First-principles data

When S substituting for C at the 90° C-core basal Shockley partial in carborundum (space group P6₃mc, No. 186) (4H polytype, Burgers vector 1/3⟨1-100⟩, line along ⟨11-20⟩, glide plane (0001), core structure: glide set, with the single-period reconstruction, one defect per 12.3 Å of line) is calculated with DFT-r2SCAN, the S nearest-neighbour distance at the dislocation core (q = +1) is 2.13 angstrom, the Löwdin Q(S), core site, charge state +1 is -0.06 e, the Hirshfeld magnetic moment of S at the dislocation core in charge state +1 is 0.08 Bohr magnetons, the distance r from the core center, most stable site, charge state +1 is 3.5 angstrom and the excess Voronoi volume of its most stable site in the clean dislocation core, for charge state +1 is 3.4 %.